Relaxed structures from a DFT study of these cases:
- C on O's site with added H near the interface of amorphous Al2O3 on amorphous InGaZnO4
- C on O's site near the interface of amorphous Al2O3 on amorphous InGaZnO4

They can include metastable forms and reference structures, such as a clean host or a free molecule. Learned potentials proposed many of the starting structures, and made any amorphous part.

A periodic cell (Al52CGa20HIn20O157Zn20, charge +7), relaxed in r2SCAN:
271
Lattice="11 0 0 0 11 0 0 0 25.6374" pbc="T T T"
Ga 8.413 3.584 0.147
In 2.487 3.9 0.335
O 7.495 9.506 0.329
Zn 3.527 0.472 0.642
O 5.742 7.076 0.717
Zn 6.867 0.292 0.81
O 10.981 10.756 0.907
In 3.635 7.436 1.018
In 9.41 9.338 1.014
Ga 5.787 5.161 1.055
O 1.446 7.774 1.06
O 5.905 3.138 1.157
O 3.853 5.188 1.377
In 10.97 6.26 1.432
O 9.132 2.496 1.494
O 9.146 5.105 1.494
Zn 1.435 9.65 1.584
O 3.371 9.768 1.581
Zn 10.991 2.981 1.665
O 3.335 2.078 1.803
O 1.095 4.519 2.231
O 5.863 0.471 2.544
Ga 5.198 2.193 2.498
O 9.539 7.774 2.514
O 8.831 10.673 2.685
O 0.76 1.555 2.768
O 6.481 5.451 2.791
Zn 8.286 6.249 2.854
Zn 8.694 3.505 3.038
O 4.013 7.407 3.084
Ga 10.478 0.328 3.168
Zn 3.687 4.903 3.255
In 4.288 9.655 3.411
Ga 2.434 1.984 3.455
O 0.6 9.752 3.467
O 0.727 6.717 3.674
O 4.316 3.08 3.86
O 7.131 2.83 4.015
Ga 10.609 8.2 3.958
O 6.126 8.964 3.967
Ga 0.706 4.832 4.106
In 5.834 6.886 4.148
In 7.256 10.742 4.066
Zn 2.506 7.158 4.331
O 3.18 0.476 4.419
O 10.028 3.988 4.376
O 1.72 3.258 4.63
H 4.891 3.366 4.645
O 10.144 0.867 4.949
O 8.095 6.392 4.882
O 3.357 5.535 5.027
O 3.094 8.834 5.121
Zn 1.695 10.185 5.06
C 7.004 3.275 5.216
Zn 0.045 2.438 5.464
O 6.088 0.737 5.559
O 5.924 3.849 5.587
O 10.478 8.564 5.729
O 8.01 9.843 5.825
Ga 4.314 0.826 5.913
O 7.989 3.174 6.049
O 0.614 5.35 6.021
In 9.366 4.938 6.166
O 5.675 7.016 6.27
In 2.49 4.215 6.484
In 7.885 7.839 6.453
In 9.836 10.547 6.536
O 3.608 2.279 6.787
Zn 0.221 7.071 6.837
O 1.068 10.765 6.802
In 4.029 8.221 6.908
Zn 5.721 5.214 7.093
O 0.926 2.864 7.184
O 4.417 10.384 7.198
O 9.33 6.639 7.432
In 6.681 10.792 7.438
O 1.87 7.834 7.574
Zn 1.901 1.302 7.723
O 8.624 0.673 7.918
O 4.046 4.63 8.021
O 7.159 8.865 8.145
Ga 1.079 9.437 8.084
O 9.502 4.008 8.162
In 7.816 2.759 8.312
O 6.008 1.7 8.445
Ga 4.364 2.611 8.543
O 6.915 4.687 8.466
O 10.292 9.346 8.569
Zn 8.506 5.631 8.997
O 4.292 8.318 8.962
O 3.287 1.093 9.141
Ga 4.037 10.266 9.142
In 0.179 3.264 9.174
O 0.227 1.139 9.4
O 2.156 9.765 9.525
Zn 2.314 7.689 9.653
In 9.463 0.17 9.853
O 2.021 3.851 9.91
Ga 4.353 5.197 9.871
In 6.367 8.226 9.934
Ga 10.032 8.088 10.02
O 5.657 10.397 10.049
O 0.485 7.031 10.204
O 8.436 7.138 10.229
O 4.62 3.359 10.295
Zn 1.741 0.425 10.381
O 8.127 1.782 10.362
Zn 6.173 1.291 10.52
O 5.567 6.37 10.617
O 3.052 6.31 10.74
O 10.482 4.035 10.976
O 9.772 9.564 11.193
Ga 3.039 2.976 11.273
In 1.183 5.308 11.444
O 2.223 1.438 11.839
Ga 4.324 7.394 11.831
In 9.055 2.86 11.934
O 3.419 9.173 11.887
Zn 8.205 6.387 12.043
O 5.963 8.436 12.084
O 5.202 1.239 12.176
Zn 5.083 10.293 12.334
O 2.763 4.231 12.543
O 8.079 4.612 12.462
O 10.146 1.256 12.769
Ga 9.843 9.104 12.998
Ga 0.966 1.298 13.155
O 8.411 7.889 13.222
O 0.577 8.252 13.219
Ga 2.224 9.217 13.254
O 0.256 5.503 13.397
O 3.877 6.886 13.481
Ga 5.832 2.09 13.642
O 7.714 2.239 13.693
Zn 4.109 4.918 13.685
Ga 6.716 8.437 13.841
O 5.765 3.918 13.922
O 1.47 10.754 13.956
Al 7.63 4.125 14.102
O 6.273 10.209 14.076
O 0.967 2.678 14.284
Al 0.011 4.12 14.423
Al 0.577 6.913 14.408
O 9.571 10.039 14.528
In 9.252 1.15 14.836
O 9.347 3.762 14.882
O 3.055 9.098 14.941
O 7.458 5.634 15.059
O 5.309 1.499 15.343
Al 3.716 7.434 15.27
O 5.801 7.63 15.321
O 1.981 6.646 15.375
O 10.219 7.217 15.464
O 4.158 5.681 15.649
Al 1.987 10.362 15.712
Al 6.174 10.971 15.665
O 3.047 3.425 15.853
Al 9.876 8.968 15.927
Al 5.87 5.745 15.956
Al 1.399 2.522 16.106
O 0.619 4.327 16.099
Al 2.449 5.078 16.142
Al 8.684 6.498 16.06
O 7.818 0.363 16.232
O 2.223 0.988 16.27
Al 4.61 2.798 16.419
O 8.267 8.27 16.356
O 0.468 9.617 16.387
O 10.552 1.922 16.459
Al 9.778 3.563 16.785
O 5.837 4.08 16.79
O 5.554 9.782 16.819
Al 6.603 8.281 16.967
O 8.974 5.164 17.203
O 8.133 2.811 17.328
O 3.876 7.699 17.258
O 6.721 6.416 17.446
O 2.713 10.128 17.613
Al 7.338 4.333 17.688
Al 7.927 1.147 17.823
Al 4.202 9.315 17.845
O 4.289 1.92 17.899
O 2.34 5.295 17.881
Al 2.632 1.038 18.129
O 1.539 2.584 18.068
Al 0.941 9.557 18.113
Al 2.754 6.907 18.38
O 10.371 3.57 18.599
O 1.33 7.891 18.579
O 6.509 0.542 18.692
Al 10.932 1.798 18.736
O 6.846 8.537 18.745
O 10.214 9.105 18.681
O 9.365 0.84 18.804
Al 1.206 4.27 18.82
O 0.922 0.206 18.862
Al 7.285 6.822 19.181
Al 5.102 1.507 19.438
O 7.545 4.7 19.405
O 9.026 6.782 19.391
Al 10.717 7.478 19.418
Al 9.461 4.989 19.468
O 0.232 5.663 19.578
O 4.604 9.338 19.629
Al 9.511 10.331 19.719
Al 6.431 9.989 19.807
O 3.388 0.839 19.869
O 3.586 6.706 19.906
O 2.156 4.084 20.347
O 5.958 2.815 20.425
O 6.055 6.396 20.39
O 0.52 1.925 20.528
O 8.023 10.204 20.575
Al 4.913 7.752 20.719
Al 1.029 0.193 20.76
Al 6.184 4.636 20.805
O 5.597 0.341 20.937
O 2.125 9.748 20.892
Al 3.064 5.445 21.025
Al 3.814 10.441 20.963
O 0.095 7.649 21.128
O 10.489 10.403 21.135
O 9.658 4.656 21.215
Al 1.444 2.985 21.537
O 6.238 8.759 21.496
Al 0.142 5.821 21.644
Al 6.504 1.694 21.732
O 4.467 4.585 21.689
Al 1.747 8.162 21.788
O 1.911 6.309 22.027
O 3.703 8.197 22.008
Al 7.667 9.502 22.137
O 8.208 2.092 22.277
O 7.197 4.697 22.347
Al 8.739 3.809 22.413
O 2.803 2.366 22.538
O 1.069 0.381 22.621
O 0.684 4.078 22.636
O 3.936 10.835 22.818
Al 4.2 3.361 22.927
Al 10.73 10.09 22.867
O 9.145 9.031 23.005
O 5.634 2.329 23.155
O 7.09 10.908 23.194
Al 2.561 0.784 23.328
O 10.353 6.15 23.307
O 0.898 8.729 23.41
O 5.21 6.339 23.641
Al 4.274 7.751 23.586
Al 6.751 5.681 23.742
Al 8.381 1.084 23.755
Al 5.386 10.682 23.811
Al 9.415 7.504 23.856
O 9.986 0.415 24.126
Al 10.988 4.588 24.123
O 9.346 3.829 24.153
O 7.729 7.103 24.282
O 5.361 8.999 24.342
O 4.103 3.466 24.712
O 2.954 7.583 24.702
Al 1.166 7.566 24.814
O 2.102 0.606 25.004
Al 5.74 2.559 25.018
O 7.536 1.86 25.123
Al 0.368 0.965 25.215
O 6.841 4.558 25.158
O 1.022 5.551 25.242
O 5.206 0.736 25.272
Al 6.611 8.137 25.265
O 0.627 2.801 25.418
O 10.29 7.818 25.383

A periodic cell (Al52CGa20HIn20O157Zn20, charge +7), relaxed in r2SCAN:
271
Lattice="11 0 0 0 11 0 0 0 25.6374" pbc="T T T"
Ga 8.292 3.415 0.003
In 2.449 3.927 0.314
O 7.496 9.436 0.334
Zn 3.467 0.389 0.571
Zn 6.8 0.183 0.776
O 5.777 7.001 0.788
Ga 5.677 5.094 0.945
O 0.028 10.794 0.86
In 9.446 9.423 0.952
O 5.844 3.085 1.054
In 3.621 7.415 1.063
O 1.435 7.793 1.062
O 3.793 5.154 1.401
O 9.085 2.7 1.464
In 10.959 6.317 1.475
O 3.221 2.08 1.642
Zn 10.973 2.984 1.58
Zn 1.431 9.664 1.606
O 3.367 9.758 1.579
O 9.081 5.384 1.813
O 1.011 4.535 2.204
Ga 5.053 2.103 2.318
O 5.835 0.452 2.472
O 9.695 8.018 2.531
O 8.833 10.793 2.629
O 0.679 1.644 2.79
O 6.008 5.261 2.892
Zn 8.886 3.796 3.029
Zn 8.389 6.636 3.012
O 4.021 7.48 3.094
Ga 10.472 0.358 3.229
H 6.459 4.49 3.334
Ga 2.405 2.03 3.352
Zn 3.979 4.752 3.377
In 4.25 9.729 3.45
O 0.699 9.869 3.516
O 0.777 6.755 3.708
O 4.356 2.835 3.842
O 6.093 9.039 3.946
O 7.286 3.316 4.035
Ga 10.759 8.31 3.998
In 7.272 10.755 4.027
Ga 0.794 4.868 4.097
O 3.191 0.565 4.343
In 5.724 6.984 4.274
Zn 2.567 7.155 4.373
O 10.154 4.029 4.484
O 1.814 3.314 4.604
O 7.778 6.653 4.75
O 10.149 0.889 4.992
O 3.475 5.567 5.035
Zn 1.829 10.302 5.136
O 3.108 8.853 5.155
Ga 4.535 1.647 5.325
C 7.104 3.542 5.296
Zn 0.186 2.397 5.416
O 6.145 0.868 5.45
O 6.003 4.032 5.675
O 10.43 8.593 5.751
O 7.978 9.893 5.824
O 8.053 3.266 6.14
O 0.763 5.426 6.079
In 9.708 4.713 6.419
O 5.661 7.09 6.407
In 2.568 4.299 6.527
In 7.873 7.88 6.493
In 9.81 10.576 6.582
O 3.664 2.392 6.743
O 1.063 10.804 6.827
Zn 0.226 7.149 6.854
In 4.032 8.308 7.002
O 0.966 2.881 7.18
Zn 5.767 5.291 7.206
O 9.307 6.551 7.331
O 4.496 10.347 7.321
In 6.58 10.845 7.35
Zn 2.083 1.315 7.555
O 1.875 7.886 7.609
O 8.575 0.681 7.931
O 4.09 4.653 8.093
Ga 1.093 9.493 8.13
O 7.222 8.948 8.199
In 7.817 2.749 8.377
O 9.56 3.971 8.374
O 6.005 1.714 8.45
Ga 4.389 2.645 8.555
O 6.934 4.672 8.569
O 10.301 9.315 8.576
Zn 8.502 5.651 9.019
O 3.281 1.154 9.113
O 4.301 8.284 9.086
Ga 4.069 10.289 9.174
In 0.276 3.151 9.262
O 0.148 1.066 9.431
O 2.192 9.79 9.551
Zn 2.347 7.695 9.696
In 9.375 0.124 9.863
O 2.102 3.816 9.933
Ga 4.422 5.188 9.941
In 6.366 8.259 9.946
Ga 10.074 8.077 10.059
O 0.521 7.009 10.229
O 8.463 7.147 10.223
O 5.617 10.43 10.193
Zn 1.725 0.465 10.337
O 4.691 3.341 10.335
O 8.094 1.768 10.405
Zn 6.13 1.345 10.556
O 5.639 6.358 10.688
O 3.093 6.287 10.776
O 10.624 3.889 11.104
O 9.765 9.546 11.213
Ga 3.116 2.924 11.314
In 1.244 5.269 11.472
O 2.215 1.415 11.833
Ga 4.34 7.402 11.848
O 3.412 9.155 11.905
In 9.062 2.834 11.953
Zn 8.098 6.388 12.013
O 5.968 8.438 12.099
O 5.127 1.294 12.212
Zn 5.068 10.315 12.31
O 8.1 4.608 12.461
O 2.806 4.184 12.572
O 10.124 1.214 12.802
Ga 9.825 9.075 13.013
Ga 0.952 1.284 13.139
O 8.391 7.861 13.232
O 0.565 8.244 13.233
Ga 2.211 9.21 13.254
O 0.295 5.496 13.409
O 3.88 6.881 13.495
Ga 5.826 2.106 13.662
O 7.71 2.237 13.708
Zn 4.13 4.926 13.688
Ga 6.709 8.446 13.845
O 5.783 3.934 13.948
O 1.456 10.745 13.956
Al 7.645 4.124 14.102
O 6.261 10.218 14.071
O 0.953 2.655 14.284
Al 0.015 4.109 14.412
Al 0.579 6.907 14.418
O 9.546 10.008 14.544
In 9.246 1.119 14.836
O 9.352 3.766 14.888
O 3.047 9.089 14.945
O 7.464 5.616 15.082
Al 3.709 7.426 15.271
O 5.801 7.62 15.325
O 5.305 1.499 15.355
O 1.977 6.643 15.395
O 10.219 7.199 15.478
O 4.151 5.671 15.657
Al 1.975 10.351 15.697
Al 6.161 10.966 15.661
O 3.037 3.411 15.848
Al 9.868 8.947 15.941
Al 5.864 5.728 15.951
Al 1.392 2.507 16.095
O 0.615 4.308 16.1
Al 2.445 5.065 16.135
Al 8.687 6.484 16.07
O 7.806 0.349 16.23
O 2.212 0.972 16.264
Al 4.598 2.793 16.416
O 8.264 8.248 16.377
O 0.463 9.602 16.379
O 10.541 1.901 16.471
Al 9.773 3.551 16.773
O 5.819 4.069 16.801
O 5.547 9.773 16.818
Al 6.591 8.264 16.96
O 8.978 5.157 17.231
O 8.123 2.806 17.319
O 3.872 7.687 17.256
O 6.708 6.396 17.451
O 2.704 10.115 17.614
Al 7.324 4.327 17.68
Al 7.914 1.142 17.811
Al 4.191 9.302 17.834
O 4.269 1.905 17.886
O 2.335 5.276 17.875
Al 2.616 1.021 18.11
O 1.529 2.563 18.06
Al 0.934 9.536 18.099
Al 2.74 6.893 18.361
O 10.363 3.548 18.588
O 1.319 7.877 18.577
O 6.497 0.535 18.683
Al 10.914 1.775 18.704
O 6.822 8.522 18.742
O 10.199 9.08 18.657
O 0.903 0.181 18.849
O 9.344 0.819 18.798
Al 1.186 4.253 18.794
Al 7.269 6.811 19.177
Al 5.081 1.495 19.411
O 7.526 4.683 19.4
Al 9.448 4.978 19.43
O 9.005 6.774 19.408
Al 10.704 7.46 19.412
O 0.212 5.651 19.547
O 4.589 9.32 19.627
Al 9.491 10.303 19.695
Al 6.415 9.98 19.787
O 3.369 0.824 19.852
O 3.563 6.696 19.894
O 2.129 4.066 20.326
O 5.923 2.807 20.396
O 6.038 6.385 20.388
O 0.494 1.893 20.51
O 8.007 10.157 20.56
Al 1.007 0.163 20.736
Al 4.888 7.731 20.714
Al 6.165 4.622 20.775
O 5.582 0.324 20.917
O 2.12 9.718 20.892
Al 3.798 10.432 20.926
Al 3.036 5.427 20.996
O 0.086 7.623 21.125
O 10.473 10.362 21.111
O 9.651 4.615 21.178
Al 1.417 2.962 21.507
O 6.201 8.732 21.515
Al 0.116 5.787 21.635
Al 6.467 1.687 21.689
O 4.448 4.585 21.664
Al 1.745 8.12 21.784
O 1.885 6.264 22.02
O 3.687 8.11 22.031
Al 7.66 9.437 22.114
O 8.17 2.04 22.239
O 7.182 4.656 22.317
Al 8.724 3.761 22.358
O 2.795 2.333 22.477
O 1.042 0.351 22.602
O 0.665 4.039 22.627
Al 10.725 10.033 22.836
O 3.922 10.777 22.78
Al 4.166 3.356 22.887
O 9.145 8.984 22.98
O 5.596 2.308 23.114
O 7.071 10.819 23.188
Al 2.557 0.755 23.264
O 10.309 6.094 23.293
O 0.902 8.69 23.406
Al 4.253 7.654 23.606
Al 8.35 1.002 23.693
Al 6.763 5.644 23.713
O 5.193 6.245 23.726
Al 5.365 10.564 23.764
Al 9.408 7.467 23.85
O 9.956 0.367 24.097
O 9.31 3.762 24.099
Al 10.961 4.529 24.119
O 7.714 7.076 24.25
O 5.337 8.908 24.37
O 4.061 3.439 24.671
O 2.946 7.507 24.735
Al 1.155 7.54 24.826
O 2.094 0.613 24.931
Al 5.637 2.441 24.948
Al 0.368 0.96 25.128
O 7.481 1.763 25.066
O 5.159 0.65 25.212
O 6.873 4.564 25.154
O 0.964 5.543 25.24
O 0.588 2.806 25.337
Al 6.607 8.058 25.287
O 10.275 7.813 25.372

A periodic cell (Al52CGa20HIn20O157Zn20, charge +7), relaxed in r2SCAN:
271
Lattice="11 0 0 0 11 0 0 0 25.6374" pbc="T T T"
Ga 8.257 3.464 0.041
O 7.538 9.483 0.34
In 2.462 3.981 0.435
Zn 3.466 0.399 0.649
O 5.705 7.041 0.703
Zn 6.852 0.248 0.752
O 0.1 10.759 0.839
In 9.494 9.439 0.996
O 5.883 3.099 1.117
Ga 5.797 5.162 1.147
In 3.614 7.456 1.095
O 1.438 7.794 1.09
O 8.982 2.681 1.503
In 10.944 6.343 1.514
O 3.897 5.127 1.577
Zn 10.845 2.997 1.655
O 9.122 5.347 1.727
O 3.361 9.811 1.709
O 3.305 2.087 1.802
Zn 1.421 9.625 1.773
O 1.006 4.501 2.143
Ga 5.173 2.059 2.389
O 5.891 0.356 2.468
O 9.598 7.98 2.528
O 8.895 10.798 2.639
O 0.609 1.629 2.832
O 6.558 5.518 2.879
Zn 8.168 6.658 2.86
Zn 8.624 3.901 2.988
O 3.943 7.543 3.106
Ga 10.481 0.319 3.389
Ga 2.314 1.889 3.379
Zn 3.809 4.474 3.429
In 4.416 9.683 3.538
O 0.553 9.738 3.603
O 0.747 6.689 3.722
O 6.282 8.685 3.759
In 7.358 10.468 3.949
O 4.843 2.844 3.991
Ga 0.795 4.78 4.051
Ga 10.454 8.027 4.191
O 7.595 2.85 4.257
O 2.213 3.517 4.332
In 5.564 6.749 4.27
O 3.151 0.541 4.381
O 10.174 3.935 4.426
Zn 2.532 7.127 4.372
O 8.87 6.861 4.847
O 3.782 5.645 5.025
O 10.137 0.862 5.125
Zn 1.801 10.076 5.098
Ga 4.706 1.497 5.248
O 5.829 0.091 5.261
O 3.238 8.764 5.267
C 7.195 3.311 5.355
O 7.285 4.599 5.643
Zn 10.744 2.508 5.824
O 8.105 9.753 5.827
O 10.793 8.575 5.93
In 9.434 5.101 6.016
O 0.928 5.34 6.015
O 6.715 2.552 6.269
In 2.766 4.225 6.369
O 5.924 7.018 6.42
In 8.011 7.804 6.625
In 9.924 10.455 6.614
O 3.892 2.255 6.678
O 1.188 10.736 6.847
Zn 0.442 6.974 6.931
O 1.303 2.759 7.025
In 4.191 8.226 7.084
Zn 2.374 1.153 7.314
O 9.695 3.409 7.342
Zn 6.076 5.217 7.344
In 6.63 10.727 7.28
O 4.566 10.256 7.489
O 9.524 6.507 7.6
O 2.025 7.8 7.746
O 8.614 0.539 7.923
O 4.285 4.51 7.887
Ga 1.207 9.427 8.12
In 7.925 2.581 8.214
O 7.256 8.904 8.273
Ga 4.528 2.51 8.481
O 6.096 1.526 8.584
O 7.402 4.545 8.632
O 10.41 9.39 8.662
In 0.362 3.366 8.809
O 3.345 1.114 9.078
O 4.35 8.284 9.228
Zn 8.983 5.477 9.271
Ga 4.11 10.258 9.307
O 0.087 1.416 9.558
O 2.006 4.447 9.588
O 2.197 9.841 9.621
Ga 3.904 5.043 9.73
H 6.339 5.307 9.711
O 5.635 5.992 9.807
Zn 2.347 7.767 9.777
In 9.486 0.168 9.853
In 6.382 8.064 9.94
Zn 1.717 0.666 10.148
Ga 10.069 8.145 10.086
O 4.548 3.325 10.214
O 8.492 7.149 10.284
O 8.146 1.757 10.388
O 10.251 4.309 10.379
O 0.543 7.134 10.373
O 5.576 10.372 10.501
Zn 6.263 1.222 10.564
O 3.19 6.405 10.87
O 9.783 9.619 11.247
In 1.242 5.325 11.381
Ga 3.574 2.666 11.654
In 9.174 2.977 11.721
O 2.233 1.427 11.786
Ga 4.156 7.525 12.001
O 3.424 9.276 12.046
Zn 8.219 6.478 12.109
O 5.986 7.799 12.064
O 5.054 1.541 12.235
O 2.891 4.161 12.422
O 8.233 4.665 12.434
Zn 4.945 10.483 12.403
O 10.175 1.447 12.734
Ga 9.841 9.148 13.029
Ga 0.995 1.342 13.122
O 8.383 7.987 13.249
O 0.547 8.258 13.28
Ga 2.151 9.248 13.348
O 0.342 5.46 13.365
O 3.577 6.937 13.57
Ga 5.866 2.252 13.735
O 7.709 2.304 13.669
Zn 4.03 4.985 13.709
Ga 6.641 8.378 13.791
O 5.802 4.08 13.883
O 6.139 10.175 13.954
O 1.417 10.806 13.995
Al 7.719 4.183 14.062
O 1.048 2.717 14.268
Al 0.572 6.891 14.436
Al 0.041 4.113 14.454
O 9.576 10.099 14.54
In 9.227 1.2 14.791
O 9.368 3.804 14.884
O 7.486 5.68 15.022
O 3 9.131 15.016
O 5.27 1.513 15.325
O 5.756 7.626 15.279
Al 3.63 7.456 15.362
O 1.913 6.649 15.505
O 10.179 7.209 15.453
O 4.14 5.694 15.639
Al 6.113 10.95 15.594
Al 1.945 10.393 15.766
O 3.048 3.426 15.854
Al 5.873 5.729 15.898
Al 9.854 8.982 15.927
Al 1.385 2.518 16.113
O 0.634 4.316 16.141
Al 8.654 6.506 16.114
O 7.75 0.352 16.152
Al 2.456 5.071 16.189
O 2.231 1.009 16.297
O 10.532 1.92 16.363
O 8.245 8.296 16.358
O 0.436 9.632 16.413
Al 4.579 2.789 16.456
O 5.823 4.071 16.75
Al 9.735 3.517 16.801
O 5.504 9.776 16.76
Al 6.568 8.284 16.943
O 8.918 5.12 17.216
O 8.084 2.754 17.288
O 3.869 7.697 17.285
O 6.712 6.43 17.392
O 2.695 10.141 17.633
Al 7.303 4.274 17.691
Al 7.891 1.083 17.783
O 4.268 1.919 17.925
O 2.449 5.245 17.924
Al 4.184 9.323 17.861
O 1.493 2.574 18.088
Al 0.924 9.55 18.141
Al 2.604 1.037 18.165
Al 2.735 6.896 18.407
O 10.28 3.471 18.602
O 1.351 7.915 18.596
O 6.476 0.502 18.673
Al 1.13 4.298 18.727
O 6.781 8.541 18.716
O 10.2 9.066 18.68
O 9.34 0.773 18.762
Al 10.893 1.773 18.815
O 0.898 0.196 18.894
O 0.079 5.699 19.045
Al 7.224 6.829 19.167
O 7.503 4.68 19.392
Al 9.427 5.02 19.387
O 8.938 6.811 19.444
Al 10.693 7.421 19.366
Al 5.089 1.481 19.453
O 4.572 9.329 19.643
Al 9.491 10.282 19.721
Al 6.404 9.968 19.823
O 3.363 0.826 19.885
O 3.489 6.736 19.977
O 5.975 6.377 20.341
O 5.935 2.805 20.41
O 1.902 4.211 20.379
O 0.462 1.881 20.58
O 8.005 10.171 20.574
Al 1.004 0.151 20.795
Al 6.143 4.627 20.791
Al 4.869 7.736 20.754
O 5.584 0.335 20.933
O 2.099 9.712 20.9
Al 3.781 10.419 20.973
O 9.744 4.676 21.147
Al 2.987 5.445 21.059
O 0.156 7.448 21.078
O 10.475 10.329 21.144
O 6.22 8.736 21.483
Al 1.343 3.006 21.553
O 4.399 4.545 21.627
Al 6.466 1.707 21.736
Al 1.751 8.111 21.806
Al 0.138 5.766 21.869
O 3.685 8.205 22.053
Al 7.652 9.465 22.14
O 8.181 2.105 22.238
O 1.925 6.263 22.194
O 7.206 4.717 22.308
Al 8.761 3.836 22.355
O 2.752 2.386 22.478
O 1.056 0.335 22.647
O 0.613 4.043 22.727
O 3.918 10.841 22.806
Al 4.13 3.391 22.93
Al 10.713 10.045 22.892
O 9.129 8.988 23.007
O 5.575 2.362 23.143
O 7.065 10.891 23.172
Al 2.555 0.818 23.305
O 10.251 6.073 23.405
O 0.875 8.667 23.395
O 5.175 6.283 23.547
Al 4.258 7.707 23.623
Al 8.366 1.076 23.703
Al 6.73 5.673 23.734
Al 5.36 10.643 23.802
Al 9.378 7.482 23.916
O 9.96 0.403 24.113
O 9.278 3.755 24.124
Al 10.956 4.445 24.279
O 7.684 7.099 24.294
O 5.364 8.966 24.351
O 4.016 3.47 24.718
O 2.96 7.568 24.762
Al 1.16 7.543 24.856
O 2.127 0.746 24.981
Al 5.625 2.519 25.001
O 7.465 1.798 25.068
O 5.144 0.708 25.248
Al 0.376 0.985 25.181
O 6.808 4.586 25.175
O 0.998 5.565 25.264
Al 6.613 8.131 25.312
O 0.528 2.848 25.391
O 10.29 7.843 25.395
